Task: estimate the HSE06 result for the neutral Ba vacancy (V_Ba) in cubic BaSrPdAg in F4̄3m (32-atom cell, from the pure elements) (remark: doubtful: it includes the strain energy of another functional's geometry).
Answer: defect formation enthalpy ΔH_f 1.59 eV

Q: What does HSE06 give for the neutral Y vacancy (V_Y) (7-fold site) in rhombohedral Y₄RuIr₂ in R3̄m (28-atom cell, from the pure elements) (remark: doubtful: it includes the strain energy of another functional's geometry)?
A: The defect formation enthalpy ΔH_f is 4.41 eV.

Task: estimate the PBEsol result for a neutral As-on-Nb antisite (site 2 of 5) in Nb8AsP7 in Cmm2 (32-atom cell, from the pure elements).
Answer: defect formation enthalpy ΔH_f 4.57 eV

Task: estimate the r²SCAN+D4 result for the neutral Na vacancy (V_Na) (site 2 of 3) in rhombohedral Na₃HgF₆ in R3 (30-atom cell, from the pure elements).
Answer: defect formation enthalpy ΔH_f 6.42 eV